Relaxed structures from a DFT study of SiH3SiH2 adsorbed on Si-terminated tetragonal WSi2(112) precovered with 4.0 N(CH3)2 per nm²

They can include metastable forms and reference structures, such as a clean host or a free molecule. Learned potentials proposed many of the starting structures, and made any amorphous part.

A slab (C10H35N5Si62W24), relaxed in rev-vdW-DF2 with the first 48 atoms held:
136
Lattice="12.8777 0 0 -3.2607 9.6582 0 0 0 27.5" pbc="T T F"
Si 3.079 3.092 6
Si 9.518 3.092 6
Si -0.154 6.311 6
Si 6.285 6.311 6
Si 3.051 9.531 6
Si 9.49 9.531 6
Si 5.51 2.3 6.67
Si 11.949 2.3 6.67
Si 2.276 5.519 6.67
Si 8.715 5.519 6.67
Si -0.957 8.739 6.67
Si 5.482 8.739 6.67
W 1.479 1.485 7.322
W 7.918 1.485 7.322
W 4.685 4.705 7.322
W 11.124 4.705 7.322
W 1.451 7.924 7.322
W 7.89 7.924 7.322
Si 3.887 0.671 7.973
Si 10.326 0.671 7.973
Si 0.654 3.89 7.973
Si 7.093 3.89 7.973
Si 3.86 7.109 7.973
Si 10.299 7.109 7.973
Si 3.085 3.098 8.643
Si 9.524 3.098 8.643
Si -0.148 6.317 8.643
Si 6.29 6.317 8.643
Si 3.057 9.537 8.643
Si 9.496 9.537 8.643
W 5.493 2.283 9.294
W 11.932 2.283 9.294
W 2.26 5.503 9.294
W 8.699 5.503 9.294
W -0.973 8.722 9.294
W 5.465 8.722 9.294
Si 1.462 1.468 9.946
Si 7.901 1.468 9.946
Si 4.668 4.688 9.946
Si 11.107 4.688 9.946
Si 1.435 7.907 9.946
Si 7.874 7.907 9.946
Si 3.893 0.676 10.616
Si 10.332 0.676 10.616
Si 0.66 3.896 10.616
Si 7.099 3.896 10.616
Si 3.866 7.115 10.616
Si 10.304 7.115 10.616
W 9.519 3.099 11.243
W 6.287 6.316 11.248
W 9.492 9.535 11.248
W 3.087 3.1 11.271
W -0.15 6.318 11.272
W 3.058 9.536 11.259
Si 5.51 2.295 11.884
Si 11.956 2.298 11.885
Si 2.264 5.529 11.891
Si 8.719 5.522 11.885
Si -0.96 8.741 11.898
Si 5.491 8.738 11.879
Si 1.449 1.461 12.794
Si 7.885 1.46 12.774
Si 4.662 4.69 12.752
Si 11.085 4.687 12.794
Si 1.427 7.904 12.805
Si 7.852 7.899 12.785
W 10.351 0.705 13.148
W 7.111 3.916 13.145
W 3.89 7.134 13.14
W 10.305 7.133 13.147
W 3.911 0.695 13.152
W 0.665 3.902 13.152
Si 9.438 3.078 13.83
Si 3.044 3.069 13.877
Si -0.204 6.276 13.885
Si 6.225 6.278 13.855
Si 3.004 9.487 13.868
Si 9.424 9.502 13.854
Si 5.556 2.394 14.494
Si 11.842 2.538 14.525
Si 2.424 5.49 14.511
Si 8.657 5.699 14.531
Si -1.079 8.946 14.518
Si 5.506 8.863 14.487
N 5.66 2.178 16.227
H 7.732 2.545 16.241
N 11.696 2.694 16.249
N 5.614 8.688 16.213
N 2.414 5.57 16.259
N 8.632 5.651 16.27
H 1.337 7.383 16.294
H 7.589 9.408 16.278
H 9.836 1.721 16.437
H 0.607 3.785 16.374
H 10.54 6.527 16.402
H 3.664 1.597 16.512
H 6.749 4.718 16.483
H 3.68 7.924 16.462
H 3.902 4.104 16.55
H 7.275 0.91 16.781
C 6.982 1.977 16.806
Si -1.738 9.457 16.756
H 4.859 0.316 16.872
H 1.624 1.292 16.865
C 4.658 1.408 16.934
H 7.392 7.766 16.914
C 6.917 8.76 16.854
H 9.679 9.156 16.908
C 10.537 2.316 17.035
C -0.219 3.457 17.019
C 1.581 6.532 16.953
C 4.648 7.926 16.976
C 3.133 4.649 17.118
C 7.556 5.139 17.099
C 9.741 6.151 17.06
H 4.962 6.871 17.105
H 0.625 6.095 17.303
H 10.007 3.215 17.404
H -0.695 4.353 17.463
H 2.47 3.905 17.604
H 10.163 5.353 17.7
H 7.132 5.939 17.736
H 9.418 6.97 17.729
H 0.193 2.852 17.849
H 7.929 4.352 17.778
H 2.107 6.932 17.839
H 10.839 1.721 17.916
H 6.996 2.313 17.859
H 3.651 5.203 17.924
H 6.824 9.164 17.878
H 4.643 1.687 18.004
H 4.518 8.37 17.982
Si -0.808 8.629 18.762
H -1.044 7.161 18.921
H 0.661 8.864 18.897
H -1.482 9.315 19.911

A slab (C10H35N5Si62W24), relaxed in rev-vdW-DF2 with the first 48 atoms held:
136
Lattice="12.8777 0 0 -3.2607 9.6582 0 0 0 27.5" pbc="T T F"
Si 3.079 3.092 6
Si 9.518 3.092 6
Si -0.154 6.311 6
Si 6.285 6.311 6
Si 3.051 9.531 6
Si 9.49 9.531 6
Si 5.51 2.3 6.67
Si 11.949 2.3 6.67
Si 2.276 5.519 6.67
Si 8.715 5.519 6.67
Si -0.957 8.739 6.67
Si 5.482 8.739 6.67
W 1.479 1.485 7.322
W 7.918 1.485 7.322
W 4.685 4.705 7.322
W 11.124 4.705 7.322
W 1.451 7.924 7.322
W 7.89 7.924 7.322
Si 3.887 0.671 7.973
Si 10.326 0.671 7.973
Si 0.654 3.89 7.973
Si 7.093 3.89 7.973
Si 3.86 7.109 7.973
Si 10.299 7.109 7.973
Si 3.085 3.098 8.643
Si 9.524 3.098 8.643
Si -0.148 6.317 8.643
Si 6.29 6.317 8.643
Si 3.057 9.537 8.643
Si 9.496 9.537 8.643
W 5.493 2.283 9.294
W 11.932 2.283 9.294
W 2.26 5.503 9.294
W 8.699 5.503 9.294
W -0.973 8.722 9.294
W 5.465 8.722 9.294
Si 1.462 1.468 9.946
Si 7.901 1.468 9.946
Si 4.668 4.688 9.946
Si 11.107 4.688 9.946
Si 1.435 7.907 9.946
Si 7.874 7.907 9.946
Si 3.893 0.676 10.616
Si 10.332 0.676 10.616
Si 0.66 3.896 10.616
Si 7.099 3.896 10.616
Si 3.866 7.115 10.616
Si 10.304 7.115 10.616
W 3.079 3.099 11.243
W -0.154 6.319 11.246
W 9.524 3.099 11.256
W 6.292 6.318 11.274
W 3.054 9.536 11.262
W 9.496 9.535 11.255
Si 5.512 2.298 11.884
Si 11.951 2.299 11.882
Si 2.278 5.522 11.884
Si 8.709 5.527 11.897
Si -0.951 8.742 11.882
Si 5.487 8.733 11.896
Si 1.442 1.456 12.79
Si 7.888 1.471 12.774
Si 4.651 4.688 12.791
Si 11.088 4.687 12.764
Si 1.413 7.9 12.78
Si 7.861 7.909 12.802
W 10.351 0.701 13.147
W 0.668 3.921 13.149
W 7.115 3.902 13.146
W 3.866 7.126 13.146
W 10.325 7.138 13.148
W 3.909 0.703 13.153
Si 2.996 3.085 13.826
Si -0.224 6.284 13.847
Si 9.476 3.057 13.864
Si 6.23 6.279 13.893
Si 2.985 9.508 13.865
Si 9.437 9.487 13.862
Si 12.001 2.39 14.5
Si 5.385 2.557 14.509
Si 8.859 5.469 14.511
Si 2.183 5.746 14.523
Si -0.922 8.852 14.511
Si 5.348 8.982 14.514
N 12.116 2.168 16.221
N 5.228 2.735 16.237
N -0.883 8.75 16.246
H 1.226 2.843 16.271
N 2.13 5.815 16.26
H 3.958 6.845 16.338
N 5.349 8.956 16.266
H 10.244 1.224 16.426
H 3.285 1.951 16.421
H 7.112 3.631 16.359
H 7.158 7.875 16.373
H 10.085 7.894 16.439
H 1.064 9.549 16.368
H 6.955 0.593 16.483
H 0.261 4.87 16.505
C 0.552 2.196 16.845
Si 9.468 4.89 16.751
H 10.956 5.057 16.786
H 0.997 1.183 16.875
C 11.201 1.318 16.955
C 3.985 2.593 16.97
H 9.218 3.427 16.98
C 6.212 3.505 16.973
C 3.204 6.428 17.019
C 6.302 8.154 17.009
C 0.326 9.034 17
C 7.71 0.077 17.096
H 11.626 0.303 17.079
H 3.504 3.578 17.127
C 1.045 5.353 17.102
C -1.916 8.143 17.057
H 5.826 4.51 17.237
H 5.848 7.219 17.398
H 0.787 8.104 17.375
H -1.558 7.215 17.541
H 8.261 0.85 17.668
H 3.69 5.694 17.693
H 0.588 6.194 17.657
H 2.816 7.246 17.654
H 3.917 9.097 17.828
H 3.359 0.009 17.877
H 0.481 2.575 17.88
H 6.495 2.994 17.913
H 1.41 4.633 17.858
H 6.694 8.713 17.876
H -2.243 8.832 17.861
H 11.014 1.734 17.964
H 4.167 2.143 17.962
Si 8.666 5.892 18.731
H 8.717 7.386 18.721
H 7.255 5.496 19.023
H 9.51 5.425 19.878

A slab (C10H35N5Si62W24), relaxed in rev-vdW-DF2 with the first 48 atoms held:
136
Lattice="12.8777 0 0 -3.2607 9.6582 0 0 0 27.5" pbc="T T F"
Si 3.079 3.092 6
Si 9.518 3.092 6
Si -0.154 6.311 6
Si 6.285 6.311 6
Si 3.051 9.531 6
Si 9.49 9.531 6
Si 5.51 2.3 6.67
Si 11.949 2.3 6.67
Si 2.276 5.519 6.67
Si 8.715 5.519 6.67
Si -0.957 8.739 6.67
Si 5.482 8.739 6.67
W 1.479 1.485 7.322
W 7.918 1.485 7.322
W 4.685 4.705 7.322
W 11.124 4.705 7.322
W 1.451 7.924 7.322
W 7.89 7.924 7.322
Si 3.887 0.671 7.973
Si 10.326 0.671 7.973
Si 0.654 3.89 7.973
Si 7.093 3.89 7.973
Si 3.86 7.109 7.973
Si 10.299 7.109 7.973
Si 3.085 3.098 8.643
Si 9.524 3.098 8.643
Si -0.148 6.317 8.643
Si 6.29 6.317 8.643
Si 3.057 9.537 8.643
Si 9.496 9.537 8.643
W 5.493 2.283 9.294
W 11.932 2.283 9.294
W 2.26 5.503 9.294
W 8.699 5.503 9.294
W -0.973 8.722 9.294
W 5.465 8.722 9.294
Si 1.462 1.468 9.946
Si 7.901 1.468 9.946
Si 4.668 4.688 9.946
Si 11.107 4.688 9.946
Si 1.435 7.907 9.946
Si 7.874 7.907 9.946
Si 3.893 0.676 10.616
Si 10.332 0.676 10.616
Si 0.66 3.896 10.616
Si 7.099 3.896 10.616
Si 3.866 7.115 10.616
Si 10.304 7.115 10.616
W 3.079 3.099 11.243
W -0.154 6.318 11.247
W 9.524 3.098 11.257
W 6.292 6.318 11.274
W 3.054 9.536 11.262
W 9.496 9.535 11.255
Si 5.512 2.298 11.884
Si 11.951 2.298 11.882
Si 2.278 5.522 11.884
Si 8.709 5.526 11.897
Si -0.95 8.742 11.881
Si 5.487 8.733 11.896
Si 1.442 1.456 12.79
Si 7.888 1.471 12.774
Si 4.651 4.688 12.791
Si 11.088 4.687 12.763
Si 1.413 7.9 12.781
Si 7.861 7.908 12.801
W 10.351 0.7 13.147
W 0.667 3.92 13.148
W 7.115 3.902 13.147
W 3.866 7.125 13.146
W 10.325 7.138 13.147
W 3.909 0.703 13.152
Si 2.996 3.084 13.826
Si -0.224 6.283 13.847
Si 9.476 3.057 13.865
Si 6.231 6.28 13.893
Si 2.986 9.507 13.864
Si 9.438 9.486 13.863
Si 11.999 2.39 14.5
Si 5.387 2.555 14.51
Si 8.862 5.467 14.511
Si 2.186 5.74 14.524
Si -0.922 8.851 14.509
Si 5.351 8.976 14.516
N 12.117 2.163 16.221
N 5.228 2.733 16.237
N -0.874 8.745 16.244
H 1.236 2.812 16.265
N 2.136 5.8 16.261
H 3.961 6.833 16.339
N 5.348 8.951 16.267
H 10.237 1.236 16.428
H 3.3 1.911 16.421
H 7.088 3.677 16.352
H 7.141 7.847 16.381
H 10.086 7.908 16.449
H 1.083 9.518 16.355
H 6.969 0.609 16.474
H 0.272 4.843 16.506
C 0.556 2.171 16.837
Si 9.467 4.885 16.752
H 10.957 5.043 16.788
H 0.989 1.152 16.858
C 11.198 1.315 16.952
C 3.993 2.555 16.976
H 9.207 3.423 16.98
C 6.2 3.514 16.975
C 3.213 6.405 17.02
C 6.293 8.147 17.017
C 0.35 8.995 16.986
C 7.707 0.075 17.092
H 11.614 0.294 17.061
C 1.059 5.322 17.105
C -1.905 8.135 17.058
H 3.497 3.529 17.155
H 5.791 4.503 17.263
H 0.806 8.051 17.328
H 5.829 7.224 17.422
H -1.551 7.194 17.52
H 8.261 0.835 17.681
H 3.706 5.664 17.681
H 0.602 6.153 17.674
H 2.829 7.214 17.67
H 1.432 4.593 17.847
H 3.895 9.096 17.81
H 0.496 2.544 17.875
H 6.511 2.995 17.902
H 6.697 8.712 17.875
H -2.211 8.813 17.878
H 0.144 9.608 17.882
H 11.022 1.722 17.966
H 4.191 2.09 17.959
Si 8.668 5.892 18.731
H 8.726 7.385 18.721
H 7.254 5.503 19.02
H 9.508 5.42 19.879

A slab (C10H35N5Si62W24), relaxed in rev-vdW-DF2 with the first 48 atoms held:
136
Lattice="12.8777 0 0 -3.2607 9.6582 0 0 0 27.5" pbc="T T F"
Si 3.079 3.092 6
Si 9.518 3.092 6
Si -0.154 6.311 6
Si 6.285 6.311 6
Si 3.051 9.531 6
Si 9.49 9.531 6
Si 5.51 2.3 6.67
Si 11.949 2.3 6.67
Si 2.276 5.519 6.67
Si 8.715 5.519 6.67
Si -0.957 8.739 6.67
Si 5.482 8.739 6.67
W 1.479 1.485 7.322
W 7.918 1.485 7.322
W 4.685 4.705 7.322
W 11.124 4.705 7.322
W 1.451 7.924 7.322
W 7.89 7.924 7.322
Si 3.887 0.671 7.973
Si 10.326 0.671 7.973
Si 0.654 3.89 7.973
Si 7.093 3.89 7.973
Si 3.86 7.109 7.973
Si 10.299 7.109 7.973
Si 3.085 3.098 8.643
Si 9.524 3.098 8.643
Si -0.148 6.317 8.643
Si 6.29 6.317 8.643
Si 3.057 9.537 8.643
Si 9.496 9.537 8.643
W 5.493 2.283 9.294
W 11.932 2.283 9.294
W 2.26 5.503 9.294
W 8.699 5.503 9.294
W -0.973 8.722 9.294
W 5.465 8.722 9.294
Si 1.462 1.468 9.946
Si 7.901 1.468 9.946
Si 4.668 4.688 9.946
Si 11.107 4.688 9.946
Si 1.435 7.907 9.946
Si 7.874 7.907 9.946
Si 3.893 0.676 10.616
Si 10.332 0.676 10.616
Si 0.66 3.896 10.616
Si 7.099 3.896 10.616
Si 3.866 7.115 10.616
Si 10.304 7.115 10.616
W 3.082 3.095 11.248
W 9.519 3.097 11.263
W -0.142 6.317 11.259
W 6.293 6.321 11.265
W 3.054 9.536 11.253
W 9.494 9.535 11.255
Si 5.514 2.303 11.886
Si 11.951 2.301 11.886
Si 2.283 5.511 11.889
Si 8.709 5.522 11.893
Si -0.967 8.748 11.894
Si 5.474 8.752 11.888
Si 1.448 7.905 12.736
Si 1.453 1.442 12.794
Si 7.889 1.446 12.817
Si 4.651 4.677 12.79
Si 11.104 4.676 12.775
Si 7.884 7.901 12.765
W 3.919 0.701 13.148
W 10.359 0.704 13.146
W 0.672 3.901 13.147
W 3.878 7.128 13.141
W 10.323 7.123 13.135
W 7.098 3.906 13.159
Si 3.033 3.031 13.853
Si 9.488 3.042 13.865
Si -0.159 6.245 13.852
Si 6.27 6.254 13.873
Si 9.477 9.449 13.876
Si 3.02 9.454 13.872
Si 5.595 2.316 14.529
Si 12.094 2.27 14.528
Si 2.458 5.428 14.498
Si 8.948 5.432 14.523
Si -0.651 8.604 14.496
Si 5.719 8.664 14.479
H 8.67 1.213 16.169
H 8.181 7.53 16.188
N -0.742 8.542 16.242
N 5.554 8.766 16.221
N 5.551 2.278 16.264
N 12.047 2.261 16.267
N 8.928 5.552 16.269
H 4.268 0.61 16.4
H 1.848 0.879 16.363
H 6.893 3.884 16.439
H 0.266 4.045 16.402
H 10.948 0.471 16.483
H 0.056 6.629 16.63
H 5.467 6.7 16.592
H 7.188 0.372 16.693
C 8.293 0.358 16.748
H 9.663 3.623 16.679
H -1.724 6.692 16.71
Si 2.942 4.87 16.755
H 4.427 4.974 16.837
C 8.453 6.759 16.925
C -0.798 7.258 16.929
H 3.932 7.566 16.88
H -2.591 9.329 16.935
C -1.514 9.582 16.903
C 4.784 1.33 17.049
H 2.647 3.419 16.984
C 5.038 7.638 16.965
C 11.374 1.28 17.094
C 6.387 3.141 17.073
C -0.17 3.279 17.06
C 9.379 4.546 17.206
H 7.56 6.54 17.541
H 7.15 2.555 17.618
H 9.223 7.183 17.598
H 5.442 0.76 17.734
H 10.559 1.749 17.677
H 4.033 1.854 17.67
H 0.635 2.841 17.68
H -0.882 3.771 17.746
H 8.589 0.48 17.806
H 12.077 0.839 17.825
H 5.783 3.679 17.828
H 10.261 4.905 17.77
H 2.1 0.07 17.94
H 8.596 4.306 17.95
H -0.726 7.418 18.018
H 5.291 7.735 18.037
H 1.973 7.473 18.453
Si 2.138 6.001 18.664
H 0.822 5.451 19.116
H 3.114 5.811 19.786

A slab (C10H30N5Si60W24), relaxed in rev-vdW-DF2 with the first 48 atoms held:
129
Lattice="12.8777 0 0 -3.2607 9.6582 0 0 0 27.5" pbc="T T F"
Si 3.079 3.092 6
Si 9.518 3.092 6
Si -0.154 6.311 6
Si 6.285 6.311 6
Si 3.051 9.531 6
Si 9.49 9.531 6
Si 5.51 2.3 6.67
Si 11.949 2.3 6.67
Si 2.276 5.519 6.67
Si 8.715 5.519 6.67
Si -0.957 8.739 6.67
Si 5.482 8.739 6.67
W 1.479 1.485 7.322
W 7.918 1.485 7.322
W 4.685 4.705 7.322
W 11.124 4.705 7.322
W 1.451 7.924 7.322
W 7.89 7.924 7.322
Si 3.887 0.671 7.973
Si 10.326 0.671 7.973
Si 0.654 3.89 7.973
Si 7.093 3.89 7.973
Si 3.86 7.109 7.973
Si 10.299 7.109 7.973
Si 3.085 3.098 8.643
Si 9.524 3.098 8.643
Si -0.148 6.317 8.643
Si 6.29 6.317 8.643
Si 3.057 9.537 8.643
Si 9.496 9.537 8.643
W 5.493 2.283 9.294
W 11.932 2.283 9.294
W 2.26 5.503 9.294
W 8.699 5.503 9.294
W -0.973 8.722 9.294
W 5.465 8.722 9.294
Si 1.462 1.468 9.946
Si 7.901 1.468 9.946
Si 4.668 4.688 9.946
Si 11.107 4.688 9.946
Si 1.435 7.907 9.946
Si 7.874 7.907 9.946
Si 3.893 0.676 10.616
Si 10.332 0.676 10.616
Si 0.66 3.896 10.616
Si 7.099 3.896 10.616
Si 3.866 7.115 10.616
Si 10.304 7.115 10.616
W 3.088 3.089 11.267
W 9.521 3.101 11.268
W -0.151 6.322 11.257
W 6.288 6.315 11.251
W 3.047 9.537 11.253
W 9.494 9.535 11.262
Si 5.514 2.298 11.884
Si 11.951 2.293 11.89
Si 2.285 5.512 11.888
Si 8.713 5.518 11.882
Si -0.958 8.744 11.868
Si 5.486 8.744 11.878
Si 1.435 7.916 12.737
Si 1.442 1.481 12.779
Si 7.873 1.455 12.804
Si 4.65 4.685 12.796
Si 11.093 4.692 12.768
Si 7.855 7.899 12.789
W 10.331 0.687 13.146
W 0.67 3.912 13.135
W 3.885 7.139 13.143
W 3.915 0.696 13.174
W 7.115 3.917 13.162
W 10.324 7.133 13.165
Si -0.192 6.284 13.844
Si 3.018 3.097 13.883
Si 9.449 3.062 13.872
Si 6.212 6.293 13.85
Si 3.007 9.502 13.863
Si 9.4 9.544 13.878
Si -1.028 8.876 14.322
Si 5.49 2.454 14.517
Si 11.803 2.597 14.512
Si 8.632 5.727 14.513
Si 2.167 5.79 14.505
Si 5.466 8.872 14.512
H 1.01 1.821 16.165
N 5.475 8.801 16.246
N 5.543 2.232 16.25
N 11.922 2.57 16.257
H 7.577 2.775 16.335
H 4.136 5.024 16.335
N 2.145 5.718 16.257
N 8.606 5.837 16.252
H 10.501 6.746 16.337
H 10.467 0.327 16.383
H 3.718 7.644 16.417
H 3.572 1.512 16.465
H 6.698 4.972 16.499
H 10.031 3.42 16.635
H 0.211 6.488 16.591
C 0.2 1.968 16.897
C 6.843 2.191 16.907
C 3.199 4.959 16.911
H 4.828 0.374 17.014
H 7.22 1.153 16.974
C 4.549 1.448 16.964
H 2.939 3.884 17.005
H 0.392 4.769 17.04
C 0.907 5.749 17.018
C 9.643 6.538 16.991
C 4.506 8.079 17.047
C 6.525 9.415 17.033
C 7.472 5.485 17.087
C 10.913 3.049 17.181
H -0.047 0.98 17.341
H 9.274 7.503 17.392
H 7.024 6.39 17.541
H 4.988 7.261 17.615
H 7.117 8.654 17.58
H 0.589 2.613 17.708
H 9.356 0.443 17.788
H 11.304 3.886 17.792
H 9.99 5.928 17.847
H 4.027 8.753 17.786
H 10.585 2.257 17.879
H 6.775 2.603 17.93
H 7.782 4.818 17.913
H 3.387 5.354 17.926
H 4.444 1.822 17.999
H 1.12 6.056 18.059
